1. lone Cu adatom on the Pd-alloyed W(110) surface, with Pd in 25% of top-layer sites: r2SCAN+rVV10 (remark: the added element's arrangement is assumed) nearest-neighbor W distance at the saddle point of the minimum-barrier hop 2.44 Å, adatom height at the transition state of the easiest hop, relative to the clean surface's outermost atom 1.87 Å, q_Bader(TS), lowest-barrier hop -0.06 e, abs(m_s) of the adatom from Hirshfeld partitioning, saddle point of the lowest-barrier hop 0.00 μ_B
2. amorphous HfO2 with 6.7×10¹⁴ OH/cm², HfI4 adsorbed on a full inhibitor layer of (dimethylamino)trimethylsilane (bound by SiMe3(NMe2) + H* → SiC3H9* + C2H7N; 2.5 per nm²), less one molecule per cell,, supercell area of 1.19 nm²: optB88-vdW//r2SCAN+rVV10 (remark: not checked against measurements; includes a rearrangement of the surface; it binds more strongly between the inhibitors; one patch of a glass that a learned potential made) adsorption energy for molecular (undissociated) adsorption, negative if favourable -1.26 eV
3. Si3Ge in the P-4m2 structure with 6.25% substitution of Ge by B (7.5×10²⁰ cm⁻³), ordered alloy, periodically repeated neutral dopants, lattice constants fixed at the undoped r2SCAN values, no SOC: LAK on r2SCAN geometries (remark: not checked against measurements) free-hole density normalized to the dopant density (p/N_dop) 1
4. bare hexagonal La2O3(0001), reaction La* + SnCl4(g) → [1 Sn in La's place, with 1 Cl adsorbed]* + LaCl3(g) at a top La atom (originally bonded to 6 O), 1.20 nm² cell: RPBE//r2SCAN+rVV10 (remark: not checked against measurements) calculated reaction energy of the conversion reaction 0.67 eV
5. aq. reaction producing CH3COOH + GeH2(OH)(OGeH3) from CH3C(O)OOH + GeH2(OH)(GeH3), purely implicit solvation in pure water, undissociated molecules at 1 M: PBE0-D3(BJ)/SMD//B3LYP-D4 (remark: checked against only a few measurements) reaction free energy at 25 °C -355.2 kJ mol⁻¹
6. GeH(SiH3)2-GeH3 + HF reaction in water (Ge-Ge cleavage, SiGe cluster model), 1 M etchant, +3 explicit H2O, direct reaction, no adduct formed: ωB97M-V/SMD//B3LYP-D4 (remark: this method missed its lab check; ωB97M-V's barriers for Ge and SiGe are far above those from measured etch rates) activation free energy at 25 °C (largest rise from the reactants or any earlier minimum) 170.3 kJ mol⁻¹, log10 of the per-bond transition state theory rate in s⁻¹ at 25 °C in 1 M etchant -17.0, Eyring log(k_2/M⁻¹ s⁻¹) per bond at 25 °C and infinite dilution -17.0
7. the reaction Sc(Me-amd)* → Sc(CH3NC(CH3)NCH2)* + H* on Al/Sc-terminated Al3Sc(111), Me-amd: N,N'-dimethylacetamidinate: RPBE//rev-vdW-DF2 (remark: this method puts whole depositions too far uphill) reaction energy E_rxn, non-interacting separate adsorbates 0.46 eV
8. alpha-AlF3 (01-12) slab with one surplus AlF3 formula unit on the surface, reaction Al* + 3 F* + 2 Sn(acac)2(g) → AlF(acac)2(g) + 2 SnF(acac)(g) at the added Al atom (originally bonded to 5 F), cell area 1.92 nm²: r2SCAN+rVV10 (remark: this method missed its lab check on which materials etch) overall reaction energy per atom removed 1.95 eV
9. layered hexagonal (held flat) AlN with Gd on 41.7% of the cation sites, stress-free, one quasi-random Al28Gd20N48 cell: DFT-PBEsol (remark: not checked against measurements) lattice parameter a 3.611 Å, c 4.681 Å
10. amorphous In-Zn oxide (In:Zn = 1:2), Zn atom (neighbours O at 1.91, 1.92 and 1.96 Å; H at 1.78 Å; nearest metal In at 2.97 Å; 1.78 Å from the defect) at an O vacancy holding two H (charge 0; as two H on metals; the missing O was bonded to 2 In and 2 Zn; nearest metals Zn at 1.9 Å, In at 2.1 Å, In at 2.2 Å, Zn at 3.0 Å and Zn at 3.3 Å): DFT (r2SCAN) (remark: such values missed their lab check; a learned potential made the glass) ⁶⁷Zn quadrupolar coupling constant C_Q 22.6 MHz, EFG asymmetry parameter η 0.66
11. fluorinated α-Al2O3(0001), with 10.2 F per nm², reaction Al* + 3 F* + 3 HI(g) → Al vacancy + AlI3(g) + 3 HF(g) at a top Al atom (originally bonded to 3 F and 3 O), in a rebuilt form of the surface, 1.37 nm² cell: rev-vdW-DF2//r2SCAN+rVV10 (remark: r2SCAN+rVV10 missed its lab check on which materials etch; the starting site has a lower form; the surface has many rebuilt forms, and lower ones may exist) overall reaction energy per atom removed 5.04 eV
12. beta-silicon nitride, defect pair of an oxygen-on-nitrogen substitution and a carbon-on-nitrogen substitution (O(N)–C(N)), charge 0, Cs symmetry, local vibrational mode: the only one, mainly a stretch of Si-C: RPBE at r2SCAN's lattice vibrational frequency in the harmonic approximation 1187 cm-1
13. I atom elimination from GaFI2 upon gas-phase electron capture to leave the GaFI⁻ anion: CCSD(T)//ωB97X-D3(BJ) (remark: not checked against measurements) 0 K thermochemical limit for the reaction -0.26 eV
14. isolated system of one neutral lithium atom and one neutral gold atom, for the lowest-energy unrestricted determinant found: scalar-relativistic r2SCAN ⟨S²⟩ value at R = 1.5 Å 0.00, ⟨S²⟩ value at R = 1.6 Å 0.00, ⟨S²⟩ value at R = 1.8 Å 0.00
15. breaking of the Si–O linkage by HF in water for phosphosilicate glass modeled as the Si(OH)3-OPO(OH)2 cluster, associative pathway, 3 additional explicit waters, etchant concentration 1 mol/L: r2SCAN-D4/SMD//B3LYP-D4 (remark: this method missed its lab check) activation free energy at 25 °C (largest rise from the reactants or any earlier minimum) 38.1 kJ mol⁻¹, log10 of the per-bond transition state theory rate in s⁻¹ at 25 °C in 1 M etchant 6.1
16. a free-standing (101) film of 16 cation layers cut from polar orthorhombic (Pca21) ZrO2, polar axis c, bare, faces named by its polarization as cut: r2SCAN+rVV10 (remark: not checked against measurements; the film left that phase as it relaxed, and what it became depends on the search) ⟨q_Bader⟩ of cations in cation layer 1 (numbered from the surface that P points to) 2.60 e, ⟨q_Bader⟩ of cations in cation layer 2 (numbered from the surface that P points to) 2.65 e, ⟨q_Bader⟩ of cations in cation layer 3 (numbered from the surface that P points to) 2.68 e, ⟨q_Bader⟩ of cations in cation layer 4 (numbered from the surface that P points to) 2.68 e, ⟨q_Bader⟩ of cations in cation layer 5 (numbered from the surface that P points to) 2.69 e, ⟨q_Bader⟩ of cations in cation layer 6 (numbered from the surface that P points to) 2.69 e
17. bare MgO(100), etch step *MgBr + HBr(g) → *MgBr-Br + H (on 1 O) (HBr splitting its H-Br bond; once the site has reacted with 1 HBr), 1.41 nm² cell: HSE06-D3(BJ)//r2SCAN+rVV10 (remark: not checked against measurements; other bonds change too; the product isn't quite the equation's) E(product) − E(separated reactants) -1.38 eV
18. Al0.83Sc0.17N (wurtzite), La content 8.33% of cation sites, cell and ions relaxed to zero stress, single Al36Sc8La4N48 SQS cell: DFT-PBEsol static dielectric tensor component ε_11 = ε_22 at constant strain (3 ∥ c) 10.93, ε_∥(0) for E ∥ c at fixed strain 14.35
19. amorphous In-Ga-Zn oxide (In:Ga:Zn = 5:1:6), In atom (neighbours O at 2.04, 2.06, 2.06 and 2.06 Å; nearest metal Zn at 3.08 Å; 2.31 Å from the defect) at an O vacancy (charge +2; the missing O was bonded to 2 In and 2 Zn; nearest metals In at 2.2 Å, Zn at 2.2 Å, Zn at 2.2 Å, In at 2.3 Å and Zn at 3.6 Å): DFT (r2SCAN) (remark: such values missed their lab check, which had only other elements; a learned potential made the glass; includes a lasting rearrangement of the glass) ¹¹⁵In NQCC (C_Q) 246 MHz, EFG asymmetry parameter η 0.47
20. gas-phase ion-pair formation e⁻ + AlMe(NMe2) → Al(NMe2)⁺ + CH3⁻ + e⁻: PBE0-D3(BJ)//ωB97X-D3(BJ) (remark: not checked against measurements) 0 K thermochemical limit for the reaction 9.52 eV
21. reaction Al(hfac)(CH3)* → Al(hfac)* + CH3* on Cu(111), hfac: hexafluoroacetylacetonate: harmonic transition-state theory on r2SCAN+rVV10//rev-vdW-DF2 (remark: the same calculation in rev-vdW-DF2 missed its lab check on barriers) 200 °C forward rate constant, log10(k/s⁻¹) 2.5, 300 °C forward rate constant, log10(k/s⁻¹) 4.2, 400 °C forward rate constant, log10(k/s⁻¹) 5.4, log₁₀(k_−1/s⁻¹), reverse step, per site with θ = 1 for each reacting adsorbate, T = 300 °C 9.9
22. palladium silicide (Pd2Si) (P-62m, no. 189), (10-11)-oriented surface, outer planes as cut: Pd/Pd/Pd/Si at depths of 0.0/0.3/0.8/1.0 Å: RPBE//rev-vdW-DF2 (remark: not checked against measurements) WF 4.36 eV [experiment: Pd2Si (P-62m): work function 5.1 eV (approximate mid-value of reported values)]
23. bilayer HfS2 stacked AbC AcB with one layer rotated in plane by 180°, stacking listed bottom to top, anions in uppercase: r2SCAN+rVV10 (remark: not checked against measurements) electrostatic potential step Δφ across the slab (vacuum above minus below) 33.0 mV, difference in mean electrostatic potential at the atomic sites (upper layer minus lower) 25.8 mV, electron transfer from the bottom layer to the top layer -0.79 ×10¹² cm⁻²
24. reaction of [Ga(H2O)6]³⁺ with NH2OH in water to yield [Ga(NH2OH)(H2O)5]³⁺ and H2O, ligand, in any protonation state: hydroxylamine: ωB97M-V/SMD//B3LYP-D4 with 12 explicit outer waters (remark: this method missed its lab check; the method's mean absolute error on like measurements is 1.8 log units) decadic logarithm of the complexation constant at 25 °C 2.8, standard reaction free energy ΔG° at 25 °C -16.0 kJ mol⁻¹
25. gas-phase reaction [AlCl2(OH)]2 → 2 AlCl2(OH): CCSD(T)//PBE0-D3(BJ) (remark: not checked against measurements) enthalpy change of dissociation at 298 K 264.8 kJ mol⁻¹
26. initially clean a-InGaZnO4 after O → 2 Cl exchange at 0.9 O sites per nm², removal of one surface atom as ZnCl2(g), cell area 1.16 nm²: HSE06//r2SCAN+rVV10 (remark: not checked against measurements; an upper bound; one patch of a glass that a learned potential made) E_rem, lowest value among the sites found, any ligands sourced from the surface 3.81 eV
27. dissociation of an isolated CrO2Cl molecule into CrOCl and O⁻ upon capture of a free electron: PBE0-D3(BJ)//ωB97X-D3(BJ) (remark: not checked against measurements) 0 K thermochemical limit for the reaction 2.84 eV
28. reaction of [As(OH)3] with C2H5NO2 in water to give [As(C2H4NO2)(OH)2] and H2O, ligand, in any protonation state: glycinate: ωB97M-V/SMD//B3LYP-D4 with 12 explicit outer waters plus a DLPNO-CCSD(T) correction found without them (remark: not checked against measurements, and ωB97M-V/SMD's mean absolute error on binding constants is 1.8 log units; a structure keeps a stray imaginary mode) decadic logarithm of K_eq at 25 °C -5.4
29. reaction Ir(CH2CHCH2)3(g) → Ir(s) + 2 CH2CCH2(g) + 3/2 C2H2(g) + 2 H2(g): r2SCAN+rVV10//rev-vdW-DF2 (remark: this method missed its lab check, putting depositions too far uphill) reaction energy from total electronic energies 5.94 eV, ΔG_rxn (200 °C, each gas at 1 bar) 1.93 eV, ΔG_rxn (300 °C, each gas at 1 bar) 1.24 eV, ΔG_rxn (400 °C, each gas at 1 bar) 0.54 eV
30. clean Mo(110), ordered monolayer of the thiol C11H24OS (R-SH → RS* + ½ H2, R = 11-hydroxyundecyl): optB88-vdW on rev-vdW-DF2 geometries (remark: not checked against measurements; a small difference, which magnifies errors) ΔE per added molecule (3.58 → 4.09 molecules/nm², ΔE < 0 favorable) -2.9 eV, ΔE per added molecule (4.09 → 4.77 molecules/nm², ΔE < 0 favorable) -3.8 eV
31. gas-phase dissociative electron attachment e⁻ + RuCp(CO)2 → Ru(CO)2 + Cp⁻: ωB97M-V//ωB97X-D3(BJ) (remark: not checked against measurements) 0 K thermochemical limit for the reaction 2.38 eV
32. H/RuAl(110) with 16.0 H atoms nm⁻² adsorbed on the originally clean surface, removal of one surface atom as RuH(g), cell area 1.00 nm²: r2SCAN+rVV10 (remark: not checked against measurements; an upper bound; r2SCAN+rVV10's magnetism here may be an artefact) E_rem, lowest value among the sites found, any ligands sourced from the surface 6.97 eV